{"compound": "dissociation of RuO(acac)* into Ru(acac)* and O* on Ru(0001)", "system": "acac: acetylacetonate", "method": "harmonic transition-state theory on r²SCAN+rVV10//rev-vdW-DF2", "remark": "the same calculation in rev-vdW-DF2 missed its lab check on barriers", "log10 of the forward rate constant in s⁻¹ (200 °C)": 7.2, "log10 of the forward rate constant in s⁻¹ (300 °C)": 8.5, "log10 of the forward rate constant in s⁻¹ (400 °C)": 9.3, "log10 of the backward rate constant in s⁻¹ (300 °C, per site at unit coverages)": 5.6}